First-principles data

K2SbNbO6 (space group P4/mmm, #123) / GGA-PBEsol / crystal density 5.123 g cm⁻³ / average nearest-neighbor distance ⟨d_NN⟩ 2.151 Å / a-axis length 3.985 Å / c-axis lattice parameter 7.936 Å / average distance from the Sb site to its 6 nearest neighbors 1.992 Å
Au3In2Sn (space group C2/m) / PBE+D3 (remark: doubtful: it includes the strain energy of another functional's geometry) / formation energy per atom -0.1 eV atom⁻¹
VNbCN (space group P3m1, #156), +3% biaxial strain in the (0001) plane / r²SCAN / out-of-plane strain normal to (0001) -1.432 %
EuPt2Se3 (space group P4_12_12, #92) / PBE+U / a-axis length 7.074 Å / c-axis lattice parameter 12.85 Å
LiVS2 (space group C2/m) / LDA / computed bandgap energy 0.0 eV
ZnS (space group P6_3mc, #186) / GGA-PBEsol / electron effective mass 0.17 mₑ; vs experimental value: ZnS (phase not stated): electron mass 0.28 m_e (300 K)
2H-SiC (space group P6_3mc, #186), started as wurtzite / GGA-PBE / energy relative to the P63mc (form 1) phase 3.52 meV/atom
SnS2 (space group Fd-3m, #227) / HSEsol / computed minimum vertical band gap 2.028 eV; vs experimental value: SnS2 (CdI2 type (C6), P-3m1): smallest direct gap 2.88 eV (direct transition, optical absorption)
ordered Mg0.5Zn0.5O (space group Pmc2_1, #26) / r2SCAN+rVV10 (remark: doubtful: it includes the strain energy of another functional's geometry) / formation energy per atom -2.3 eV atom⁻¹
SiGe11 (space group P3m1, #156) / PET-OMAD-S (machine-learned potential) / c44 37.71 GPa
Hf2TiVO8 (space group P2, #3), -1.2% uniaxial strain along [010] / GGA-PBEsol / maximum atom-resolved spin moment 0.934 Bohr magnetons / energy relative to the unstrained structure 0.831 meV/atom / axial stress under uniaxial loading (tensile positive) -1.676 GPa
InGa2Al2As5 (space group Cm, #8), -1% biaxial strain in the (001) plane / HSE06@PBE / computed bandgap energy 1.6 eV